First-principles data

formula, system, method, remark, stable charge state q for E_F = E_V (Ge) [e], equilibrium charge state at E_F = E_C in Ge [e]
interstitial H near the interface of GeO2 on Ge(001), "4.2 Å into the Ge from interface 1, bonded to 2 Ge at charge +1, bonded to 1 Ge at charge -1", HSE, one site in one model; shallow levels aren't counted; its rebonding leaves an atom further out short of a bond, 1, -1